Simulation summary

* amorphous InGaZnO₄ (a-InGaZnO₄), In atom (neighbours O at 2.01, 2.03, 2.12 and 2.12 Å; nearest metal In at 3.02 Å; 2.21 Å from the defect) at an O vacancy (charge +1; the missing O was bonded to 2 In and 1 Ga; nearest metals In at 2.1 Å, In at 2.2 Å, Ga at 3.0 Å, In at 3.2 Å and Ga at 3.5 Å): DFT-r2SCAN (remark: a learned potential made the glass; it may ionize in a larger cell; this form is never the stable one in HSE06) s-orbital spin population in the atom's PAW sphere 0.014 electrons, p-electron spin moment of the atom within its PAW sphere 0.009 electrons, atomic d spin population ρd within the PAW radius 0.006 electrons